Simulation summary

| Crystal | Case | Theory | Remark | Activation energy [eV] | Backward activation energy from the adsorbed product complex [eV] | Largest energy rise from any state to any later state along the reaction coordinate, including product desorption [eV] |
|---|---|---|---|---|---|---|
| otherwise Cl-covered Si(001)-2×1 | reaction Br* + H* → HBr(g) (recombinative desorption) at the two atoms of one dimer (Ge-Br and Ge-H), 2.36 nm² cell | rev-vdW-DF2//r2SCAN+rVV10 | r2SCAN+rVV10 missed its lab check on barriers | 1.48 | 0.18 | 1.98 |